Calculations on the MoCl₄ + B → MoCl₃ + BCl reaction with all species adsorbed on Mo(110) with optB88-vdW//rev-vdW-DF2 (remark: the same calculation in rev-vdW-DF2 missed its lab check; further bonds break past the saddle) yield an activation barrier with respect to the separately adsorbed reactants of 1.01 eV.

Calculations on the reaction RhCl(CO)2* + O* → RhCl(CO)* + CO2* on Rh(111) precovered with 9.9 O per nm² (1.01 nm² cell) with rev-vdW-DF2 (remark: this method missed its lab check on clean surfaces' barriers; the layer rearranges into a higher form than its reference, and a lower one may exist; the search may have missed a lower arrangement of the layer; the barrier may be too low, as DFT didn't follow the whole path; DFT didn't follow the whole path) yield an activation barrier with respect to the separately adsorbed reactants of 1.10 eV.

Calculations on the Langmuir–Hinshelwood step N₂H₄* + O* → NH₂NH* + OH* on the (0001) surface of Ru precovered with 11.8 O per nm² (surface cell area 1.02 nm²) with optB88-vdW//rev-vdW-DF2 (remark: the same calculation in rev-vdW-DF2 missed its lab check on clean surfaces' barriers; the barrier may be too low, as DFT didn't follow the whole path) yield an activation barrier with respect to the separately adsorbed reactants of 0.89 eV, an E_TS − E(separately adsorbed products) of 1.16 eV and a coverage-induced shift of the transition-state energy from its clean-surface value, both relative to the gas phase of 1.73 eV.